Compound  Case  Theory  Remark  Lowest Cl hopping barrier, q = +1 [eV]
Cl on O's site in amorphous In-Ga oxide (In:Ga = 1:2)  mean over sites  HSE06  a learned potential made the glass; not checked against measurements; a lower hop is often missed; one hop doesn't show how mobile it is  1.97